First-principles data

Formula, Symmetry, System, Method, Result
GaAlO3, R-3, -, PBEsol, static permittivity 12.4
cubic Ti2C, -, "neutral titanium monovacancy, cell size N_atoms = 24", PBE, density of states within about 0.4 eV of the Fermi level 0.718 states/eV per atom